Calculated properties

HSE run on potassium indium hydride KInH (#166), (11-20) face, 10.2 Å thin film (remark: doubtful: it includes the strain energy of another functional's geometry) finished: E_surf = 0.40 J m⁻²
MEAM (force field) run on MnFe2Ni intermetallic (#166), (11-20) face, 6.1 Å thin film finished: E_surf = 2.02 J m⁻²
GGA-PBEsol run on gadolinium iron boride GdFe2B2 (#139), (100) face, 3.6 Å thin film finished: E_surf = 2.44 J m⁻²
PET-OMAD-S (machine-learned potential) run on cadmium mercury sulfide Cd2HgS3 (#36), (100) face, 18.6 Å thin film finished: E_surf = 0.37 J m⁻²
HSE run on TaWMo4Al2 intermetallic (#166), (11-20) face, 4.4 Å thin film (remark: doubtful: it includes the strain energy of another functional's geometry) finished: E_surf = 2.41 J m⁻²
GGA-PBEsol run on barium selenide BaSe3 (#63), (001) face, 8.8 Å thin film finished: E_surf = 0.25 J m⁻²
GGA-PBEsol run on Y2Au2Bi intermetallic (#127), (101) face, 10.3 Å thin film finished: E_surf = 1.12 J m⁻²
r2SCAN+D3(BJ)+SOC run on LaCu2Zn4 intermetallic (#139), (101) face, 8.0 Å thin film finished: E_surf = 1.73 J m⁻²
r²SCAN run on Ir2Rh7 intermetallic (#162), (11-20) face, 4.6 Å thin film finished: E_surf = 2.65 J m⁻²
DFT-LDA run on RhCoNiAl3 (P3m1), (11-20) surface, 8.2 Å film (remark: doubtful: it includes the strain energy of another functional's geometry) finished: E_surf = 1.98 J m⁻²
r²SCAN run on KAuSe (Cmcm), (100) surface, 9.7 Å film finished: E_surf = 0.21 J m⁻²
HSE run on Fe4Pt2Pd3 intermetallic (#12), (100) face, 16.0 Å thin film (remark: doubtful: it includes the strain energy of another functional's geometry) finished: E_surf = 1.82 J m⁻²
r²SCAN run on Pd2Ni intermetallic (#139), (100) face, 5.4 Å thin film finished: E_surf = 1.80 J m⁻²
r²SCAN run on Y3N2 (R-3m), (11-20) surface, 3.5 Å film finished: E_surf = 1.01 J m⁻²
HSE run on weissbergite (TlSbS2) (P-1), (100) surface, 8.6 Å film finished: E_surf = 0.21 J m⁻²
PET-OMAD-S (machine-learned potential) run on BaLa3 (R-3m), (11-20) surface, 11.2 Å film finished: E_surf = 0.43 J m⁻²